CdRuNi2C (P4/mmm), +4.5% uniaxial strain along [100], other dimensions held by DFT-r2SCAN -> average DOS within approximately ±0.2 eV of the Fermi level 0.439 states/eV per atom, σ_uniaxial (tensile > 0) 12.18 GPa
Pb2Se3 (R-3c), +1% biaxial strain in the (0001) plane, other dimensions held by TM -> average DOS within approximately ±0.2 eV of the Fermi level 0.881 states/eV per atom
InGa2NAs2 (Imm2) by DFT-PBEsol -> average DOS within approximately ±0.2 eV of the Fermi level 0.095 states/eV per atom
NiCu4Ag4 (I4/mmm) by r2SCAN+rVV10 -> average DOS within approximately ±0.2 eV of the Fermi level 0.323 states/eV per atom
Zn2Al2Te5 (P-3m1) by r2SCAN+D3(BJ) -> average DOS within approximately ±0.2 eV of the Fermi level 0.124 states/eV per atom
ZrSeTe (P63mc) by LDA (VWN) -> average DOS within approximately ±0.2 eV of the Fermi level 0.258 states/eV per atom
Cr2Mn3Al (P4/mmm), at 5 GPa by DFT-r2SCAN -> average DOS within approximately ±0.2 eV of the Fermi level 0.505 states/eV per atom
A15 Ti3Au by DFT-HSE06 -> average DOS within approximately ±0.2 eV of the Fermi level 0.510 states/eV per atom